Computed values

r2SCAN on HSE06 geometries predicts that N on O's site next to N on O's site in α-Al2O3 (space group R-3c) (charge -1, spin 1/2, about C1 symmetry, nucleus: Al with 5 O at 1.87 to 1.98 Å and 1 N at 1.88 Å, 1.88 Å from the atom with the most spin) (remark: the isotropic part lacks core polarization) has an isotropic component of the aluminum-27 hyperfine interaction of -18.5 MHz and a ²⁷Al anisotropic hyperfine constant b (A∥ = a + 2b) of 1.32 MHz. HSE06 gives the N_Al defect in AlN (charge +3, spin 1/2, about Cs symmetry, nucleus: Al with 4 N at 1.88 to 1.91 Å, 3.37 Å from the atom with the most spin) (remark: the isotropic part lacks core polarization) an isotropic component of the aluminum-27 hyperfine interaction of 0.70 MHz and a ²⁷Al anisotropic hyperfine constant b (A∥ = a + 2b) of 0.60 MHz.